PBE0-D3(BJ)//ωB97X-D3(BJ) gives the gas-phase dissociative ionization e⁻ + Hf(NMe2)(OEt) → Hf(OEt) + NMe2⁺ + 2 e⁻ (remark: not checked against measurements; a ground state's spin is unsure; the ion is taken intact, though it has a lower isomer) a thermochemical threshold Eth(0 K) of 12.45 eV. RPBE-D3//r²SCAN+rVV10 predicts that hydroxylated wurtzite ZnO(0001) (5.6 bridging OH per nm²) with adsorbed HCl (coverage 0.92 per nm², reacted: split into Cl (on Zn) and H (on O), 1 Cl-H bond opened) (remark: not checked against measurements; the slab has an unscreened polarization field) has an adsorption energy with surface reaction, referenced to the gas-phase molecule (exothermic negative) of -2.23 eV.